| Formula | Symmetry | Case | Functional | Remark | Result |
|---|---|---|---|---|---|
| Mo4Se3Te5 | Pm | -2% biaxial strain in the (001) plane | DFT (PBE) | - | density of states within about 0.4 eV of the Fermi energy 0.330 states/eV per atom |
| monoclinic Ta2Mo2SeTe7 | Pm | - | rVV10 | - | density of states within about 0.4 eV of the Fermi energy 0.487 states/eV per atom |
| hexagonal AlB2As3 | P-6m2 | at 2 GPa | DFT (r2SCAN) | - | density of states within about 0.4 eV of the Fermi energy 0.246 states/eV per atom |
| hexagonal MoSiC2 | P6_3mc | P3m1 order with 50% unlike pairs | DFT (PBEsol) | - | density of states within about 0.4 eV of the Fermi energy 0.502 states/eV per atom |
| hexagonal TaVCN | P-6 | - | SCAN | - | density of states within about 0.4 eV of the Fermi energy 0.375 states/eV per atom |
| Ti2PdZn | P4/mmm | - | DFT (PBEsol) | - | density of states within about 0.4 eV of the Fermi energy 1.088 states/eV per atom |
| orthorhombic Nb3CN2 | Pmmn | -3% biaxial strain in the (001) plane | DFT (PBE) | - | density of states within about 0.4 eV of the Fermi energy 0.444 states/eV per atom; E_strained − E_unstrained 34.80 meV per atom; average in-plane stress (tensile positive) -17.32 GPa |
| Ba2Sc4ZrNbO12 | Pm | - | DFT (r2SCAN) | doubtful | density of states within about 0.4 eV of the Fermi energy 0.136 states/eV per atom |
| monoclinic Ba2Ni5Ge4 | C2/m | +1.6% biaxial strain in the (010) plane | DFT (r2SCAN) | - | density of states within about 0.4 eV of the Fermi energy 0.563 states/eV per atom; E_strained − E_unstrained 4.458 meV per atom; average in-plane stress (tensile positive) 2.316 GPa |
| tetragonal TaWO4 | P-42_1m | +1.5% uniaxial strain along [100] | DFT (r2SCAN) | - | density of states within about 0.4 eV of the Fermi energy 0.340 states/eV per atom; E_strained − E_unstrained 1.431 meV per atom; tension-positive uniaxial stress 2.741 GPa |
| orthorhombic TiMo2ReS8 | Pmm2 | +1% biaxial strain in the (010) plane | GFN1-xTB (tight binding) | - | density of states within about 0.4 eV of the Fermi energy 0.578 states/eV per atom |
| trigonal Cr5S8 | P-3m1 | at 2 GPa | DFT (PBE) | - | density of states within about 0.4 eV of the Fermi energy 0.440 states/eV per atom; spin polarisation in the vicinity of the Fermi level 67.21 % |
| trigonal ZrMo2ReS8 | P3m1 | -1.2% biaxial strain in the (0001) plane | PBE+D3(BJ) | doubtful | density of states within about 0.4 eV of the Fermi energy 0.302 states/eV per atom |
| monoclinic HfTi6N7 | C2/m | -1.6% uniaxial strain along [001] | DFT (r2SCAN) | - | density of states within about 0.4 eV of the Fermi energy 0.392 states/eV per atom; E_strained − E_unstrained 3.496 meV per atom; tension-positive uniaxial stress -6.784 GPa |
| trigonal Lu2ScTl9 | P-3m1 | - | RPBE | - | density of states within about 0.4 eV of the Fermi energy 0.553 states/eV per atom |
| orthorhombic trimanganese carbide (Mn3C) | Pnma | - | DFT (PBEsol) | - | density of states within about 0.4 eV of the Fermi energy 1.127 states/eV per atom |
| tetragonal chromium mononitride (CrN) | I4/mmm | - | DFT (LDA) | doubtful | density of states within about 0.4 eV of the Fermi energy 0.801 states/eV per atom |
| trigonal Ru6Ir | P-3m1 | - | DFT (PBEsol) | - | density of states within about 0.4 eV of the Fermi energy 0.823 states/eV per atom |
| orthorhombic W3Hf5Si6Ge2 | Pmm2 | - | DFT (LDA) | - | density of states within about 0.4 eV of the Fermi energy 0.461 states/eV per atom |
| hexagonal Mo3ReS8 | P-6m2 | - | DFT (LDA) | - | density of states within about 0.4 eV of the Fermi energy 0.252 states/eV per atom |
| WIr3O8 | C2/m | +1.5% biaxial strain in the (100) plane, other dimensions held | DFT (PBE) | - | density of states within about 0.4 eV of the Fermi energy 0.429 states/eV per atom |
| orthorhombic HfSnTe4 | Imma | - | LAK | - | density of states within about 0.4 eV of the Fermi energy 0.370 states/eV per atom |
| Fe5CuSe6 | R-3 | - | DFT (PBEsol) | - | density of states within about 0.4 eV of the Fermi energy 0.977 states/eV per atom; spin polarisation in the vicinity of the Fermi level -38.58 %; maximum atom-resolved spin moment 2.634 μB |
| tetragonal Ti8N5 | P-4m2 | +1.5% biaxial strain in the (100) plane | revTPSS | - | density of states within about 0.4 eV of the Fermi energy 0.558 states/eV per atom |
| orthorhombic HgSTe4 | Pmmn | - | DFT (PBEsol) | doubtful | density of states within about 0.4 eV of the Fermi energy 0.638 states/eV per atom |
| hexagonal Fe7Sn4 | P-6m2 | - | WC | - | density of states within about 0.4 eV of the Fermi energy 0.914 states/eV per atom; spin polarisation in the vicinity of the Fermi level -48.18 %; maximum atom-resolved spin moment 2.466 μB |
| orthorhombic H2MnFeO4 | Pmc2_1 | - | DFT (r2SCAN) | - | density of states within about 0.4 eV of the Fermi energy 0.228 states/eV per atom; spin polarisation in the vicinity of the Fermi level -100 %; maximum atom-resolved spin moment 3.991 μB |
| trigonal Zr2SSe2Te | P3m1 | +2% uniaxial strain along [1-100], other dimensions held | PBE+D3(BJ) | - | density of states within about 0.4 eV of the Fermi energy 0.443 states/eV per atom; E_strained − E_unstrained 2.873 meV per atom; tension-positive uniaxial stress 1.945 GPa |
| orthorhombic FeCoB | Pbcm | +1.5% uniaxial strain along [001] | revPBE | - | density of states within about 0.4 eV of the Fermi energy 0.801 states/eV per atom; spin polarisation in the vicinity of the Fermi level -41.18 %; maximum atom-resolved spin moment 2.088 μB |
| monoclinic MnPtS2 | C2/m | - | DFT (LDA) | - | density of states within about 0.4 eV of the Fermi energy 0.302 states/eV per atom; maximum atom-resolved spin moment 4.231 μB |
| trigonal NbSiC2 | P3m1 | P3m1 order with 38% unlike pairs | DFT (r2SCAN) | - | density of states within about 0.4 eV of the Fermi energy 0.368 states/eV per atom |
| rhombohedral SnPt2Sb2Te6 | R3m | -3% biaxial strain in the (0001) plane | r2SCAN+rVV10 | - | density of states within about 0.4 eV of the Fermi energy 0.452 states/eV per atom |